Calculations on the reaction RhCp(CO)* → Rh(CO)* + (Cp)* on Rh(100) with harmonic transition-state theory on optB88-vdW//rev-vdW-DF2 (remark: the same calculation in rev-vdW-DF2 missed its lab check on barriers) yield a log10 of the backward rate constant in s⁻¹ (300 °C, per site at unit coverages) of 5.3.

With ωB97M-V with measured sublimation enthalpies and rev-vdW-DF2's formation energy of the solid, we obtain for the reaction Ni(EtCp)2(g) + Al(CH3)3(g) → NiAl(s) + 2 cyclo[C(CHCH3)CHCHCHCH](g) + 3/2 C2H4(g) + 5/2 H2(g) (remark: this method missed its lab check) a reaction enthalpy at 298 K of 1.86 eV.

Calculations on polar orthorhombic (Pca21) HfO2 with Se on 1.56% of the anion sites (variable-cell relaxation to zero stress, Hf32O63Se supercell) with r²SCAN+rVV10 yield an effective coordination number of Hf of 6.7, a mean bond length of Hf of 2.137 Å, an effective coordination number of O of 3.4, a mean bond length of O of 2.135 Å, an effective coordination number of Se of 3.4 and a mean bond length of Se of 2.505 Å.

With rev-vdW-DF2, we obtain for the band of the Ru-C stretch of CH2 bonded to C and three Ru (mixed with the skeletal bend at Ru bonded to C and 9 Ru; one mode per cell) at the reacting site before the step Et* + H* → C2H6 (earlier: C2H6 dissociates at a bond to H) on Ru(0001) (clean) (cell area 1.0 nm²) (remark: not checked against measurements) an infrared intensity (per cell, field normal to the surface) of 0.2 km/mol.

Calculations on InAlP2 (P-4m2) with Cd on 12.5% of the Al sites (1.4×10²¹ cm⁻³) (ordered alloy, periodic array of neutral dopants, at the undoped r2SCAN lattice, no spin-orbit coupling) with HSE06 on r²SCAN geometries (remark: not checked against measurements; the band is ill-defined at some k-points) yield a spectral weight kept by the unfolded band (at the Fermi surface) of 67 %, a share of the band on Cd (at the Fermi surface) of 5.3 % and a share of the band on the replaced atom before doping (at the Fermi surface) of 0.7 %.

With HSE06 on r²SCAN geometries, we obtain for an O atom (neighbours Ga at 1.82 Å (which has 4 O), Ga at 1.93 Å (5 O), In at 2.19 Å (5 O), Zn at 2.31 Å (5 O); 2.58 Å from the defect) at an O vacancy (charge +2; the missing O was bonded to 2 In, 1 Ga and 1 Zn; nearest metals In at 2.3 Å, Zn at 2.3 Å, In at 2.9 Å, Ga at 2.9 Å and Ga at 3.4 Å) in amorphous In-Ga-Zn-O (In:Ga:Zn = 2:3:1) (remark: such values missed their lab check; a learned potential made the glass) a quadrupole coupling C_Q of ¹⁷O of -3.21 MHz and a field-gradient asymmetry η of 0.70.

With ωB97M-V//r²SCAN+rVV10, we obtain for the reaction Zr* + F* + H2O(g) → Zr(OH)* + HF(g) at a top Zr atom (originally bonded to 6 F) on β-ZrF4(100) slab (1.54 nm² surface cell) (remark: not checked against measurements) a reaction energy of the ligand's uptake of 0.25 eV.

Calculations on a C atom (bonded to 3 Si at 1.84 to 1.90 Å and 1 Sb at 2.14 Å; bonded to the added Sb; 1.4 Å into the 4H-SiC from the interface at the Si face (0001) of 4H-SiC) at a Si dangling bond (backed by three C) with Sb in place of the Si (charge 0; 0.3 Å into the 4H-SiC from the interface at the Si face (0001) of 4H-SiC) in a stack of SiO2 on 4H-SiC(0001) and (000-1) with PBEsol ΔSCF on HSE06 geometries (remark: atoms' shifts narrowly missed their lab check; one small model of the interface) yield a core-level C 1s binding-energy shift (relative to the same atom without the defect) of -0.12 eV, an initial-state part of the C 1s shift (relative to the same atom without the defect) of 0.07 eV and a final-state (screening) part of the C 1s shift (relative to the same atom without the defect) of -0.19 eV.